crystal & case & method & remark & result \\
\hline
O-deficient site (V_O) with added Cl close to the a-HfO2/a-InGaZnO4 interface & depth in a-HfO2 = 5.7 Å, relative to interface 1 & HISS & one site in one model; a lower structure may be missing; the passivant doesn't stay bonded at the defect; includes a wider rearrangement of the stack; its depth differs with its charge; not checked against measurements & Eb(Cl) at EF = EV of a-InGaZnO4 (vs. free Cl atom, Eb > 0 means bound) 3.25 eV; E_bind of Cl (isolated-atom reference, positive = stable against loss of the atom), EF at mid-gap of amorphous InGaZnO4 1.47 eV \\
a Ge dangling bond (backed by two Ge and one O) with added Cl near the interface of Al2O3 on Ge(001) & 0.2 Å into the Ge from interface 2, the lower (001) face of Ge against Al2O3 & DFT-HSE06 & one site in one model; the site was built around H, so may be tight; a lower structure may be missing; not checked against measurements & Eb(Cl) at constant q = 0 (vs. free Cl atom, Eb > 0 means bound) 1.86 eV; Eb(Cl) at constant q = -1 (vs. free Cl atom, Eb > 0 means bound) 1.12 eV; dissociation energy to release a free Cl atom with the Fermi level at the VBM of Ge (positive if bound) 1.50 eV; E_bind (isolated Cl atom reference, EF = EV + Eg/2 of Ge, > 0 if bound) 1.68 eV; binding energy Eb with respect to a free Cl atom (EF at the Ge CBM, Eb > 0 if bound) 1.35 eV \\